With mBEEF, we obtain for La4Ce2CoSn2 [Amm2] a magnetic moment of 0.51 μB per atom.

Calculations on the (010) surface of Co3PdNi6 [P21/m] (3.5 Å film) with HISS yield a magnetic moment of 1.18 μB per atom.

Calculations on a thin (100)-oriented layer of Mn<sub>2</sub>Pt<sub>5</sub>Zn (slab thickness ca. 8 Å, Miller indices {110} in the underlying cubic lattice, Cr substitution at the outermost Mn positions) with GGA-PBEsol yield a magnetic moment of 0.96 μB per atom.

Calculations on elpasolite F<sub>6</sub>NaNiRb<sub>2</sub> with r²SCAN+rVV10 (remark: doubtful: the run may have ended in a false, metastable or unconverged electronic or spin state) yield a magnetic moment of 0.30 μB per atom.

Calculations on InNiO<sub>3</sub> [R3c] with MGGAC yield a magnetic moment of 0.20 μB per atom.

Calculations on InNi<sub>2</sub>Pu<sub>2</sub>(100) [P4/mbm] (10.6 Å slab) with GGA-PBEsol (remark: not the ground state; doubtful) yield a magnetic moment of 2.10 μB per atom.

Calculations on Cr<sub>2</sub>Mn<sub>3</sub>NbRu<sub>6</sub> [C2/m] with HSE yield a magnetic moment of 1.28 μB per atom.

Calculations on HoCuPb [P63mc] with HSE yield a magnetic moment of 1.19 μB per atom.

Calculations on S<sub>2</sub>Se<sub>4</sub>Sn<sub>2</sub>V [Cm] with TM yield a magnetic moment of 0.11 μB per atom.

Calculations on Al<sub>3</sub>Co<sub>2</sub>Mn [P4/mmm] with r²SCAN (remark: doubtful) yield a magnetic moment of 0.29 μB per atom.

With GGA-PBEsol, we obtain for PSU(100) [P4/nmm] (5.6 Å slab) a magnetic moment of 0.69 μB per atom.

With SOGGA, we obtain for Mn<sub>2</sub>NiPt<sub>6</sub>(001) [Fmmm] (11.6 Å slab) (remark: not the ground state) a magnetic moment of 0.93 μB per atom.

Calculations on Ag<sub>2</sub>BaSe<sub>4</sub>V [I222] with HSE yield a magnetic moment of 0.13 μB per atom.

Calculations on a (10-10) slab of trigonal TiLiRb2Cl6 [#164] (film thickness 6.0 Å) with GGA-PBEsol yield a magnetic moment of 0.10 μB per atom.

With MS-B86bl, we obtain for Fe<sub>4</sub>Si<sub>2</sub>Y [P4<sub>2</sub>/mnm] a magnetic moment of 0.59 μB per atom.

With GGA-PBEsol, we obtain for Au<sub>8</sub>V(001) [I4/mmm] (6.0 Å slab) (remark: not the ground state) a magnetic moment of 0.34 μB per atom.